Simulation summary

Formula & Symmetry & System & Theory & Remark & min. optical phonon freq. at Γ (imag. as negative) [cm⁻¹] \\
\hline
Ni6PdFe & P4/mmm & - & r²SCAN & - & 132.8 \\
C34H42N6NiS4 & P-1 & - & rVV10 & doubtful: the cell isn't fully relaxed & 34.61 \\
ZrAl2PbO6 & P4/mmm & - & MACE-MPA-0 (machine-learned potential) & - & -225.9 \\
Mo6WTa5 & Immm & - & SevenNet-l3i5 (machine-learned potential) & - & 92.42 \\
InNb2 & Cmcm & - & r²SCAN & - & 46.41 \\
PbAlNb6 & Pm-3 & - & PET-MAD-S 1.6 (machine-learned potential) & - & 89.23 \\
Bi8PtZnRh2 & I4/mmm & - & PET-OMat-S (machine-learned potential) & - & 36.67 \\
BC8 silicon & - & - & r²SCAN & - & 174.3 \\
ZnFeHf2 & P4/mmm & - & PET-OMat-S (machine-learned potential) & - & 80.37 \\
NiRu2GeSi2 & P4/mmm & - & SevenNet-l3i5 (machine-learned potential) & - & 48.04 \\
MnMoWV & P4_2/mmc & - & MACE-MPA-0 (machine-learned potential) & - & 130.1 \\
SnCa3F2 & Cmcm & - & SevenNet-l3i5 (machine-learned potential) & - & 51.75 \\
ordered Ga0.5Al0.5P0.5Sb0.5 & P3m1 & applied [0001]–[11-20] shear of +1.12% & PBEsol & - & 51.71 \\
ordered Zn0.2Cd0.8Se & I-4 & - & PBEsol & - & 49.10 \\
CoPd4Sn5 & P4/mmm & - & MACE-MPA-0 (machine-learned potential) & - & 17.40 \\
SnSc2MgO6 & P-6m2 & - & rigid-ion Morse (force field) & - & 69.73 \\
CuZnGa2 & Cmcm & - & PBEsol & - & 64.45 \\
HfMo2 & Fd-3m & - & PBEsol & - & 141.4 \\
TiVCrN3 & P3m1 & - & SevenNet-0 (machine-learned potential) & not the ground state & -32.12 \\
AuPdSb4 & P4/mmm & - & PBEsol & - & 66.81 \\
NiPdNa2H6 & P-3m1 & - & MACE-MPA-0 (machine-learned potential) & - & 76.86 \\
CaCu6Ge2 & P4/mmm & - & HSE06 & - & 45.48 \\
InCuAgY3Al3 & P-6 & - & PET-MAD-S 1.6 (machine-learned potential) & - & 97.42 \\
Ba3Ta2CrO9 & P-3m1 & - & MACE-MPA-0 (machine-learned potential) & - & 86.15 \\